Simulation summary

- hexagonal yttrium monoaluminate in P63/mmc, (10-10) slab: r²SCAN+rVV10 surface energy 1.06 J/m²
- ScPd in Pm-3m, (211) slab: r²SCAN+rVV10 surface energy 1.67 J/m²
- orthorhombic lanthanum gallium oxide in Pnma, (110) slab: DFT-r2SCAN (remark: perhaps lowered by a distortion) surface energy 1.41 J/m²
- LaAu in Pm-3m, (111) slab: DFT-PBE surface energy 0.80 J/m²
- YPd3Se4 in Pm-3n, (110) slab, same orientation, cut at a different position: r²SCAN+rVV10 surface energy 0.83 J/m²
- BTON (BaTaO2N) in P4/mmm, (001) slab: r²SCAN+rVV10 (remark: may be polar) surface energy 1.50 J/m²
- KNi2S2 in I4/mmm, (001) slab: DFT-PBE surface energy 0.32 J/m²
- K2Zn3O4 in C2/c, (20-1) slab: r²SCAN+rVV10 surface energy 0.82 J/m²
- TiMoN2 in R-3m, (11-26) slab: r²SCAN+rVV10 (remark: perhaps lowered by a distortion) surface energy 1.78 J/m²
- CsPt5GaBi2 in P4/mmm, (001) slab, same orientation, cut at a different position: r²SCAN+rVV10 surface energy 0.59 J/m²
- Pd2B in Pnnm, (120) surface: r²SCAN+rVV10 surface energy 2.02 J/m²
- Hf2ReAu in Fm-3m, (331) slab: r²SCAN+rVV10 surface energy 2.34 J/m²
- RbHf2N3 in P-3m1, (0001) slab, same orientation, cut at a different position: r²SCAN+rVV10 (remark: may be polar) surface energy 2.25 J/m²
- CaAuSi in Imm2, (031) slab: DFT-r2SCAN surface energy 0.99 J/m²
- Sr2InN in Pmma, (001) slab: r²SCAN+rVV10 surface energy 0.51 J/m²
- NaLa2H2S2 in R-3m, (01-18) surface: DFT-r2SCAN surface energy 0.56 J/m²
- IrPtGe in Pnma, (101) slab: DFT-r2SCAN surface energy 1.82 J/m²
- Ba5Pd3Sn2 in Cmcm, (021) surface: r²SCAN+rVV10 surface energy 0.56 J/m²
- NiSe2 in P-1, (001) surface, no spin: r²SCAN+rVV10 surface energy 0.47 J/m²
- ThRu2Si2 in I4/mmm, (001) slab, same orientation, cut at a different position: DFT-PBE surface energy 1.69 J/m²
- MgAu9 in P2/m, (001) slab: DFT-r2SCAN surface energy 0.87 J/m²
- LaLuAg2 in Fm-3m, (110) surface: DFT-r2SCAN surface energy 0.93 J/m²
- Mg2ZnI6 in P-31m, (2-1-12) slab: r²SCAN+rVV10 surface energy 0.19 J/m²
- Cu3Sb4S8 in Pm, (001) slab: DFT-PBE surface energy 0.13 J/m²